Compound & Symmetry & Method & Remark & Result & experiment \\
\hline
orthorhombic ordered Ni$_2$Ge$_{0.5}$Si$_{0.5}$ & Pnma & r²SCAN & - & energy of formation -0.40 eV/atom & - \\
monoclinic Al2 S5 Zn2 & C2 & r2SCAN+rVV10 & - & net moment 0.00 μB/atom & - \\
Ga-doped Ge (10^20.3 cm⁻³) grown at 450 °C & - & VASP (PBEsol with hybrid band edges) & - & log10 of the holes per cm³ 20.30; log10 of the solubility per cm³ 20.19 & - \\
−1.7% strained H-Si-Si(O)-OH dimer structure & - & r2SCAN ΔSCF with a full core hole & - & O 1s shift 0.00 eV; Si 2p shift of the right atom 1.26 eV & - \\
tetragonal Ge1 Hf1 S1(001) & P4/nmm & r2SCAN+rVV10 & - & surface energy 0.73 J/m2 & - \\
cubic Mg2 Zn11(111) & Pm$\bar{3}$ & RPBE & relaxed again to a volume 9% larger than its try's & adsorption energy of H by RPBE 0.13 eV; adsorption energy of CO by RPBE -0.24 eV; adsorption energy of H less that of CO by RPBE 0.37 eV & - \\
LaPtGa & P-62m & BEEF-vdW & - & net moment 0.00 μB/atom & - \\
rhombohedral I1 La1 Sn1 & R$\bar{3}$m & r2SCAN+rVV10 & - & net moment 0.00 μB/atom & - \\
tetragonal Ge1 Te1 Zr1 & P4/nmm & r2SCAN+rVV10 & - & density 7.07 g/cm³; energy above competing phases -59 meV/atom; cohesive energy 5.10 eV/atom; states at Fermi level 0.18 per eV per atom & density = 7.51 g/cm³ (tetragonal, directly measured, not X-ray) \\
B1 HfN & - & GGA-PBE & - & density 13.60 g/cm³; cohesive energy 7.50 eV/atom; states at Fermi level 0.31 per eV per atom & density = 13.7 g/cm³ (cubic, approximate), cohesive energy = 7.99 eV per atom (NaCl type) \\
hexagonal S2 Sn1 Ta1 & P6$_3$/mmc & r²SCAN & - & net moment 0.00 μB/atom & - \\
CaFeO3 & Imma & r2SCAN+U & - & net moment 0.80 μB/atom & - \\